DFT results

Within HSE06 at r2SCAN's lattice, the N–vacancy complex (N(C)–v(C)) in β-SiC (3C polytype, charge 0, Cs symmetry, atom: the defect's N, with 3 Si as neighbours) is found to have an Einstein wavenumber ν̃_E in the stiffest direction with the remaining atoms held fixed of 722 1/cm.